DFT results

In experiments on unstrained Co2MnGa (L21, Fm-3m), the ordered moment is 3 μB (for Mn).
Task: estimate the WC result for L21 Co2MnGa (uniaxial strain ε = +1.5% along [111]).
Answer: density of states within about 0.2 eV of the Fermi energy 0.592 states/eV per atom, average Fermi velocity 1.885 10⁵ m/s, spin polarization ratio near the Fermi energy 71.67 % and largest atomic spin magnetic moment 2.652 μ_B

Q: What does r²SCAN give for SrPt2Zn3 in P6/mmm?
A: The density of states within about 0.2 eV of the Fermi energy is 0.335 states/eV per atom, the intraband plasma frequency ωp (isotropic average) is 6.418 eV, the ab-plane unscreened plasma frequency is 5.087 eV, the intraband plasma frequency ωp (E ∥ c) is 8.474 eV, the directionally averaged resistivity–mean free path product is 11.13 10⁻¹⁶ Ω m² and the ρλ figure of merit for basal-plane transport is 15.63 10⁻¹⁶ Ω m².

Task: estimate the r²SCAN result for LaAg2HgSi in I4mm.
Answer: density of states within about 0.2 eV of the Fermi energy 0.403 states/eV per atom

Task: estimate the HSE12s result for NbVN2 in Imm2 (+1.2% uniaxial strain along [001]).
Answer: density of states within about 0.2 eV of the Fermi energy 0.042 states/eV per atom

Task: estimate the HSE06 result for CaRuCuSi2 (calcium ruthenium copper silicide) in No. 119.
Answer: density of states within about 0.2 eV of the Fermi energy 0.444 states/eV per atom, modulus of rigidity (Hill average) 66.90 GPa, Young's modulus (Voigt–Reuss–Hill average) 168.5 GPa, elastic constant C11 195.9 GPa, elastic constant C12 69.15 GPa and elastic constant C13 83.44 GPa

Q: What does SOGGA give for the W-Ir-Pt compound W2IrPt in No. 123 (remark: doubtful)?
A: The density of states within about 0.2 eV of the Fermi energy is 0.497 states/eV per atom, the average Fermi velocity is 5.414 10⁵ m/s and the intraband plasma frequency ωp (E ∥ c) is 4.699 eV.

Q: What does r²SCAN+SOC give for the Zr-Cu compound Zr2Cu3 in No. 129?
A: The density of states within about 0.2 eV of the Fermi energy is 0.555 states/eV per atom.

Q: What does vdW-DF-cx give for BaLaTe2 (barium lanthanum telluride) in No. 166?
A: The density of states within about 0.2 eV of the Fermi energy is 0.485 states/eV per atom, the average Fermi velocity is 5.407 10⁵ m/s, the modulus of rigidity (Hill average) is 23.24 GPa, the Young's modulus (Voigt–Reuss–Hill average) is 59.96 GPa, the elastic constant C11 is 78.07 GPa and the elastic constant C12 is 24.48 GPa.

Task: estimate the WC result for Mo2CuC (molybdenum copper carbide) in No. 194.
Answer: density of states within about 0.2 eV of the Fermi energy 0.526 states/eV per atom

Task: estimate the HSE03+SOC result for ZrTiPd2Cu2In2 in No. 115.
Answer: density of states within about 0.2 eV of the Fermi energy 0.359 states/eV per atom

Q: What does WC give for Hf2TaWC4 (hafnium tantalum tungsten carbide) in No. 65?
A: The density of states within about 0.2 eV of the Fermi energy is 0.301 states/eV per atom.

Q: What does HSE06 give for TaMoGe2Si2 in No. 38?
A: The density of states within about 0.2 eV of the Fermi energy is 0.228 states/eV per atom.

Task: estimate the HSE06 result for PtAg2CuAl4 in P3m1.
Answer: density of states within about 0.2 eV of the Fermi energy 0.158 states/eV per atom

Task: estimate the r²SCAN result for indium bismuthide in No. 129 ((001) plane strained biaxially by +2.4%) (remark: doubtful: it relaxed to a cell whose proportions differ from the given one's by over 8%).
Answer: density of states within about 0.2 eV of the Fermi energy 0.294 states/eV per atom, average Fermi velocity 6.433 10⁵ m/s, energy difference ΔE with respect to the unstrained lattice 4.115 meV atom⁻¹ and mean in-plane stress (negative in compression) 0.928 GPa

Q: What does GGA-PBEsol give for Sc2N (scandium nitride) in No. 141?
A: The density of states within about 0.2 eV of the Fermi energy is 0.982 states/eV per atom, the modulus of rigidity (Hill average) is 79.30 GPa, the Young's modulus (Voigt–Reuss–Hill average) is 194.7 GPa, the elastic constant C11 is 238.3 GPa, the elastic constant C12 is 66.23 GPa and the elastic constant C13 is 77.05 GPa.

Q: What does MS1 give for the Ca-Cu-Ag-In compound CaCuAgIn in No. 216?
A: The density of states within about 0.2 eV of the Fermi energy is 0.418 states/eV per atom and the average Fermi velocity is 8.345 10⁵ m/s.

Task: estimate the HSE06 result for the V-Ru compound V2Ru in No. 164.
Answer: density of states within about 0.2 eV of the Fermi energy 0.306 states/eV per atom, modulus of rigidity (Hill average) 120.6 GPa, Young's modulus (Voigt–Reuss–Hill average) 314.9 GPa, elastic constant C11 420.6 GPa, elastic constant C12 181.1 GPa and elastic constant C13 208.2 GPa

Task: estimate the GGA-PBEsol result for TaCuSi2 (tantalum copper silicide) in No. 129.
Answer: density of states within about 0.2 eV of the Fermi energy 0.182 states/eV per atom, modulus of rigidity (Hill average) 110.7 GPa, Young's modulus (Voigt–Reuss–Hill average) 276.6 GPa, elastic constant C11 312.4 GPa, elastic constant C12 146.5 GPa and elastic constant C13 119.0 GPa

Q: What does optB88-vdW give for the Mg-Y-Sc-Pt compound MgYScPt2 in No. 119 ((001) plane strained biaxially by +1.5%)?
A: The density of states within about 0.2 eV of the Fermi energy is 0.752 states/eV per atom.

Q: What does r²SCAN give for the W-Rh-Ag compound W2RhAg in No. 139?
A: The density of states within about 0.2 eV of the Fermi energy is 0.874 states/eV per atom, the average Fermi velocity is 3.661 10⁵ m/s, the intraband plasma frequency ωp (isotropic average) is 5.160 eV, the ab-plane unscreened plasma frequency is 5.456 eV, the intraband plasma frequency ωp (E ∥ c) is 4.511 eV and the directionally averaged resistivity–mean free path product is 9.582 10⁻¹⁶ Ω m².

Task: estimate the HSEsol+SOC result for the Ba-Cu-In compound BaCu2In in No. 166 (fixed BaPt2In cell).
Answer: density of states within about 0.2 eV of the Fermi energy 0.567 states/eV per atom and average Fermi velocity 5.279 10⁵ m/s

Q: What does HSE12 give for BaAgGe3 (barium silver germanide) in No. 107?
A: The density of states within about 0.2 eV of the Fermi energy is 0.165 states/eV per atom.

Q: What does LDA give for the Zr-Ru compound Zr5Ru in No. 65?
A: The density of states within about 0.2 eV of the Fermi energy is 1.134 states/eV per atom.

Task: estimate the SOGGA result for the Li-Tl compound Li3Tl in No. 225.
Answer: density of states within about 0.2 eV of the Fermi energy 0.379 states/eV per atom and average Fermi velocity 8.690 10⁵ m/s